Calculated properties

r2SCAN, intrinsic part, bands filled at 300 K run on CaIr2GaSi (space group No. 107) finished: r2SCAN SHC = 115 ħ/e S/cm, collinear spin Hall conductivity from r2SCAN with spins parallel to the spin current = 209 ħ/e S/cm
r2SCAN, intrinsic part, bands filled at 300 K run on Hf5Al3N (space group No. 193) finished: r2SCAN SHC = -81 ħ/e S/cm
r2SCAN, intrinsic part, bands filled at 300 K run on Ca2Cu3 (space group No. 63) finished: r2SCAN SHC = 26 ħ/e S/cm
r2SCAN, intrinsic part, bands filled at 300 K run on ZrTi2N4 (space group No. 63) finished: r2SCAN SHC = 1 ħ/e S/cm, collinear spin Hall conductivity from r2SCAN with spins parallel to the spin current = 1 ħ/e S/cm
r2SCAN, intrinsic part, bands filled at 300 K run on ZrTaN (space group No. 129) finished: r2SCAN SHC = -308 ħ/e S/cm
r2SCAN, intrinsic part, bands filled at 300 K run on Ca3YPt4 (space group No. 6) finished: r2SCAN SHC = 116 ħ/e S/cm, collinear spin Hall conductivity from r2SCAN with spins parallel to the spin current = 252 ħ/e S/cm
r2SCAN, intrinsic part, bands filled at 300 K run on YZnGe (space group No. 194) finished: r2SCAN SHC = -4 ħ/e S/cm
r2SCAN, intrinsic part, bands filled at 300 K run on MgHf3N4 (space group No. 12) finished: r2SCAN SHC = -25 ħ/e S/cm, collinear spin Hall conductivity from r2SCAN with spins parallel to the spin current = 83 ħ/e S/cm